| Crystal | Space group | Theory | Result |
|---|---|---|---|
| CaMgAuZn | No. 216 | r²SCAN | distance between the nearest calcium and gold atoms 2.99 angstrom; distance between the nearest calcium and zinc atoms 2.99 angstrom; distance between the nearest magnesium and gold atoms 2.99 angstrom |
| Ba₂Ni | No. 136 | r²SCAN | distance between the nearest barium and nickel atoms 3.09 angstrom |
| CoSeCl | No. 156 | r2SCAN+rVV10 | distance between the nearest cobalt and selenium atoms 2.31 angstrom; distance between the nearest cobalt and chlorine atoms 2.36 angstrom |
| Rb₃Eu(BO₃)₂ | No. 58 | r²SCAN | distance between the nearest boron and oxygen atoms 1.39 angstrom; distance between the nearest europium and oxygen atoms 2.34 angstrom; distance between the nearest rubidium and oxygen atoms 2.83 angstrom |
| TiNb₃V | No. 11 | r²SCAN | distance between the nearest niobium and vanadium atoms 2.74 angstrom; distance between the nearest titanium and vanadium atoms 2.76 angstrom; distance between nearest niobium atoms 2.78 angstrom |
| Co₃PtAl₄ | No. 123 | r²SCAN | distance between the nearest cobalt and aluminum atoms 2.47 angstrom; distance between the nearest platinum and aluminum atoms 2.57 angstrom |
| Mg₅Pt₂AgIn₂ | No. 127 | r²SCAN | distance between the nearest magnesium and platinum atoms 2.66 angstrom; distance between the nearest platinum and indium atoms 2.84 angstrom; distance between the nearest magnesium and silver atoms 2.94 angstrom |
| Pd₅Bi₆ | No. 71 | r²SCAN | distance between the nearest palladium and bismuth atoms 2.87 angstrom |
| CsHgIBr₂ | No. 11 | r2SCAN+rVV10 | distance between the nearest mercury and bromine atoms 2.62 angstrom; distance between the nearest mercury and iodine atoms 2.67 angstrom; distance between the nearest cesium and bromine atoms 3.79 angstrom |
| Ca₂Rh₃ | No. 64 | r²SCAN | distance between nearest rhodium atoms 2.52 angstrom; distance between the nearest calcium and rhodium atoms 3.04 angstrom |
| Sc₄RhPt₂Ag | No. 166 | r²SCAN | distance between the nearest scandium and rhodium atoms 2.77 angstrom; distance between the nearest scandium and platinum atoms 2.79 angstrom; distance between the nearest scandium and silver atoms 2.88 angstrom |
| C6H8BrN3O2 | P21/c | r2SCAN+rVV10 | distance between the nearest carbon and hydrogen atoms 1.08 angstrom; distance between the nearest oxygen and nitrogen atoms 1.24 angstrom; distance between the nearest carbon and nitrogen atoms 1.34 angstrom; distance between the nearest carbon and bromine atoms 1.97 angstrom |
| NiSbO₂I | No. 11 | r2SCAN+U+rVV10 | distance between the nearest nickel and oxygen atoms 2.00 angstrom; distance between the nearest antimony and oxygen atoms 2.03 angstrom; distance between the nearest nickel and iodine atoms 2.58 angstrom |
| Y₅AsTe₅ | No. 12 | r2SCAN+rVV10 | distance between the nearest yttrium and arsenic atoms 2.86 angstrom; distance between the nearest yttrium and tellurium atoms 3.00 angstrom |
| La₁₂Ni₆Te | No. 204 | r²SCAN | distance between nearest nickel atoms 2.55 angstrom; distance between the nearest lanthanum and nickel atoms 2.74 angstrom; distance between the nearest lanthanum and tellurium atoms 3.75 angstrom |
| KTbP₄O₁₂ | No. 4 | r²SCAN | distance between the nearest phosphorus and oxygen atoms 1.48 angstrom; distance between the nearest terbium and oxygen atoms 2.29 angstrom; distance between the nearest potassium and oxygen atoms 2.75 angstrom |